Computed values

Within r²SCAN+rVV10 with HSE06 band edges, Pnma MoO3(100) on a P-6m2 GaSe(0001) substrate is found to have a valence offset (film less substrate) of -2.79 eV and a conduction offset (film less substrate) of -1.36 eV.